DFT results

Task: estimate the DFT-LDA result for Pd$_6$Si [P4/mmm] (P = 4 GPa).
Answer: density of states within about 0.2 eV of the Fermi energy 0.585 states/eV per atom

Q: What does HSE06+D3(BJ) give for Ti$_2$TaS$_2$Se$_4$ [Cm]?
A: The density of states within about 0.2 eV of the Fermi energy is 0.312 states/eV per atom.

Q: What does r2SCAN-L give for Sn$_4$Au$_2$Pd [R-3m]?
A: The density of states within about 0.2 eV of the Fermi energy is 0.426 states/eV per atom.

Task: estimate the vdW-DF result for 1T-TiSe2 [P-3m1] (+0.75% uniaxial strain along [1-100]).
Answer: density of states within about 0.2 eV of the Fermi energy 0.274 states/eV per atom, Fermi velocity averaged over the Fermi surface 2.636 10⁵ m/s, strain energy 0.399 meV per atom and σ (uniaxial, tension positive) 0.692 GPa

Q: What does DFT (r2SCAN) give for GaW$_3$ [Pm-3n]?
A: The density of states within about 0.2 eV of the Fermi energy is 0.364 states/eV per atom.

Task: estimate the DFT (PBEsol) result for D022 TaPd3 [I4/mmm] (+1% biaxial strain in the (110) plane, other dimensions held).
Answer: density of states within about 0.2 eV of the Fermi energy 0.364 states/eV per atom, Fermi velocity averaged over the Fermi surface 5.211 10⁵ m/s, strain energy 4.719 meV per atom and mean in-plane stress (negative in compression) 5.313 GPa

Task: estimate the DFT (r2SCAN) result for V$_2$Mo$_3$ [P4/mmm].
Answer: density of states within about 0.2 eV of the Fermi energy 0.624 states/eV per atom

Task: estimate the DFT (PBEsol) result for 1T-zirconium ditelluride [P-3m1] (+1% uniaxial deformation along [11-20]).
Answer: density of states within about 0.2 eV of the Fermi energy 0.322 states/eV per atom and Fermi velocity averaged over the Fermi surface 4.315 10⁵ m/s

Q: What does optB88-vdW give for Al$_3$Ta$_2$ [Cmcm] (P = 5 GPa)?
A: The density of states within about 0.2 eV of the Fermi energy is 0.554 states/eV per atom.

Task: estimate the mBEEF result for TaNb4CrC3 [Cm].
Answer: density of states within about 0.2 eV of the Fermi energy 0.461 states/eV per atom

Task: estimate the hybrid DFT (HSE06) result for RuCaN$_3$ [Cmcm].
Answer: density of states within about 0.2 eV of the Fermi energy 0.318 states/eV per atom

Q: What does DFT-LDA give for InB$_3$P$_3$As [Cm] (P = 6 GPa)?
A: The density of states within about 0.2 eV of the Fermi energy is 0.063 states/eV per atom.